First-principles data

HSE06+D3 gives Ga₇AlTe₂Se₆ (P3m1, No. 156) (6 GPa) a V/N of 22.8 A^3/atom.